Calculated properties

vdW-DF predicts that V4Pd in Fmmm, orthorhombic (remark: doubtful: it includes the strain energy of another functional's geometry) has an E_form of -0.06 eV per atom. rVV10 gives a free-standing 2D crystal of Hf2PtSe4Te2 in Cm, monoclinic (2 ML) a theoretical Eg of 0.18 eV.